Calculated properties

Q: What does DFT-HSE06 give for Cd2HgTe3 (P3m1)?
A: The calculated bandgap is 0.48 eV.

Task: estimate the DFT-PBEsol result for ScPd2Al3 (P6/mmm).
Answer: min. optical phonon freq. at Γ (imag. as negative) -41.96 cm-1

Task: estimate the DFT (LDA) result for TiNbN₂ (No. 123) ((001) in-plane biaxial strain of +0.8%).
Answer: average volume per atom 10.0 Å3/atom

Q: What does evGW0@r2SCAN give for InGa₇Te₃Se₅ (No. 156) ((0001) in-plane biaxial strain of +3%)?
A: The calculated bandgap is 0.79 eV.

Q: What does GAM give for HfTiMoPd (No. 99) ((001) in-plane biaxial strain of +3.6%)?
A: The average volume per atom is 18.1 Å3/atom.

Task: estimate the PBEsol+U result for YSn₃ (No. 221) (in the USn₃ lattice).
Answer: density of electronic states g(E) within roughly 0.2 eV on either side of the Fermi level 0.530 states/eV per atom and average v_F 7.462 10⁵ m/s

Q: What does TASK give for Al5PSb4 (I-4)?
A: The reciprocal of the direction-averaged inverse hole effective mass is 0.289 m0.

Q: What does DFT-PBEsol give for Mg₂Hg₃Zn₂Te₇ (No. 160) ((101̄0) in-plane biaxial strain of -2.25%) (remark: doubtful: the gap is so narrow that the bands may be crossed or inverted)?
A: The calculated lowest direct bandgap is 0.095 eV.